Compound  Symmetry  System  experiment  Theory  Result
Ba2RuPbO6  P4/mmm  -  -  PBEsol  C44 56.30 GPa
α-quartz SiO2  P3121  -  C44 58.26 GPa (α-quartz), Poisson's ratio 0.08 (quartz), longitudinal speed of sound 6.06 km/s (quartz), transverse speed of sound 3.94 km/s (α-quartz), Debye temperature 574 K (low quartz, from elastic constants, from averaged shear and compressional velocities)  BKS (force field)  C44 50.01 GPa; Poisson's ratio (Hill) 0.120; polycrystalline longitudinal sound velocity 6.053 km/s; S-wave velocity of the polycrystalline material 3.979 km/s; elastic Debye temperature θD 555.8 K
In2GaN3  P3m1  -  -  PET-MAD-S 1.6 (machine-learned potential)  C44 54.17 GPa; Poisson's ratio (Hill) 0.312; HV (empirical estimate) 9.673 GPa; polycrystalline longitudinal sound velocity 5.937 km/s; S-wave velocity of the polycrystalline material 3.100 km/s; elastic Debye temperature θD 426.7 K
InGa2N3  P6_3mc  -  -  GFN1-xTB (tight binding)  C44 34.43 GPa; Poisson's ratio (Hill) 0.299; HV (empirical estimate) 6.361 GPa; polycrystalline longitudinal sound velocity 5.055 km/s; S-wave velocity of the polycrystalline material 2.709 km/s; elastic Debye temperature θD 371.2 K
NbMo4  R-3m  -  -  PET-OMAD-S (machine-learned potential)  C44 20.09 GPa
MgAg2SiSe4  I-4  -  -  MACE-MPA-0 (machine-learned potential)  C44 15.44 GPa; Poisson's ratio (Hill) 0.374; polycrystalline longitudinal sound velocity 3.702 km/s; S-wave velocity of the polycrystalline material 1.660 km/s; elastic Debye temperature θD 188.5 K
Na5Cd2As3  I4/mmm  -  -  PET-OMat-S (machine-learned potential)  C44 20.40 GPa; Poisson's ratio (Hill) 0.246; polycrystalline longitudinal sound velocity 3.763 km/s; S-wave velocity of the polycrystalline material 2.185 km/s; elastic Debye temperature θD 248.8 K
ordered In0.75Al0.25N  R3m  same cell size and shape as In3GaN4  -  GFN1-xTB (tight binding)  C44 30.45 GPa; Poisson's ratio (Hill) 0.319; polycrystalline longitudinal sound velocity 4.741 km/s; S-wave velocity of the polycrystalline material 2.446 km/s; elastic Debye temperature θD 322.9 K
ordered NaMg0.5Zn0.5  P6_3/mmc  -  -  PET-MAD-S 1.6 (machine-learned potential)  C44 9.44 GPa
Zn5HgTe6  P3m1  -  -  Stillinger-Weber (force field)  C44 16.55 GPa
GdPtSn2  P4/mmm  -  -  MACE-MPA-0 (machine-learned potential)  C44 41.83 GPa; Poisson's ratio (Hill) 0.332; polycrystalline longitudinal sound velocity 3.372 km/s; S-wave velocity of the polycrystalline material 1.692 km/s; elastic Debye temperature θD 199.8 K
Co2Te3  R-3  -  -  MACE-MPA-0 (machine-learned potential)  C44 36.20 GPa; Poisson's ratio (Hill) 0.281; polycrystalline longitudinal sound velocity 3.891 km/s; S-wave velocity of the polycrystalline material 2.148 km/s; elastic Debye temperature θD 258.5 K
rock-salt scandium monoantimonide  -  -  -  PBEsol  C44 22.20 GPa; Poisson's ratio (Hill) 0.282; polycrystalline longitudinal sound velocity 4.623 km/s; S-wave velocity of the polycrystalline material 2.546 km/s; elastic Debye temperature θD 290.8 K
Ba2ZrTe4  I4/mmm  -  -  PET-OMat-S (machine-learned potential)  C44 9.07 GPa; Poisson's ratio (Hill) 0.341; polycrystalline longitudinal sound velocity 3.159 km/s; S-wave velocity of the polycrystalline material 1.551 km/s; elastic Debye temperature θD 152.3 K
Au2HgSiTe4  I-42m  -  -  MACE-MPA-0+D3(BJ) (machine-learned potential)  C44 11.81 GPa; Poisson's ratio (Hill) 0.417; polycrystalline longitudinal sound velocity 2.808 km/s; S-wave velocity of the polycrystalline material 1.061 km/s; elastic Debye temperature θD 114.7 K
K2Ge2CS  P3m1  -  -  SevenNet-l3i5 (machine-learned potential)  C44 17.59 GPa